[r2SCAN] AlFeHfMn (F-43m): volume = 14.9 Å³ per atom
[r2SCAN] La3Mg2Sn (Cmmm): states at Fermi level with spin-orbit coupling = 1.02 per eV per atom
[r²SCAN+U+rVV10] Cl6KTi2 (C2/m): electrons per atom (filled shells, K 3p) = 6.0, band centre from the valence band top (filled shells, K 3p) = -13.78 eV, electrons per atom (filled shells, Ti 3d) = 2.5, band centre from the valence band top (filled shells, Ti 3d) = -2.42 eV, electrons per atom (filled shells, Cl 3p) = 5.5, band centre from the valence band top (filled shells, Cl 3p) = -4.18 eV
[r2SCAN] Al3CaNi (Pnma): elastic constant (C11) = 147 GPa, elastic constant (C12) = 39.4 GPa, elastic constant (C13) = 43.0 GPa, elastic constant (C22) = 149 GPa, elastic constant (C23) = 60.0 GPa, elastic constant (C33) = 145 GPa